DFT results

crystal, symmetry, case, functional, remark, result
monoclinic HfZr₃B₄, "Cm, #8", -, HSEsol, -, volume 13.1 Å³ per atom
monoclinic VAu₅, "P2/m, #10", +0.75% biaxial strain in the (001) plane, hybrid DFT (HSE06), -, volume 17.5 Å³ per atom
monoclinic WP₂, -, "+3% biaxial strain in the (100) plane, other dimensions held", PET-OMat-S (machine-learned potential), -, "energy relative to the unstrained cell 31.86 meV/atom; mean in-plane stress, positive in tension 10.71 GPa"
Mg2Cd2HgTe5, R3m, at 1.5 GPa, DFT (r2SCAN), -, volume 33.5 Å³ per atom
monoclinic La₂Ag₂O₅, "C2/m, #12", at 4 GPa, DFT (r2SCAN), without LO-TO splitting, top optical phonon 563 cm⁻¹
hexagonal BaCdCO₃F₂, "P6₃/m, #176", -, DFT-PBEsol, -, elastic constant C13 29.88 GPa; elastic constant C33 77.39 GPa; elastic constant C44 24.01 GPa; Poisson's ratio (Hill average) 0.311; longitudinal speed of sound in a polycrystal 4.234 km/s; transverse speed of sound in a polycrystal 2.218 km/s
rhombohedral SrAgZnGa, "R3m, #160", -, MACE-MPA-0 (machine-learned potential), -, volume 24.6 Å³ per atom
Ba3SrNb2O9, P-3m1, -4.5% biaxial strain in the (10-10) plane, hybrid DFT (HSE06), -, "calculated smallest direct gap 4.405 eV; energy relative to the unstrained cell 35.66 meV/atom; mean in-plane stress, positive in tension -8.271 GPa"
monoclinic ScBrI₂, "C2/m, #12", at 3 GPa, TASK, -, calculated band gap 1.92 eV
monoclinic InAlBP₃, "Cm, #8", -, hybrid DFT (HSE06), -, calculated band gap 1.28 eV
tetragonal La₂AsO₂, "I4/mmm, #139", -, SCAN+rVV10, -, energy of formation -3.00 eV per atom
Ruddlesden-Popper Ba2ZrO4, I4/mmm, -, rigid-ion Morse (force field), without LO-TO splitting, top optical phonon 850 cm⁻¹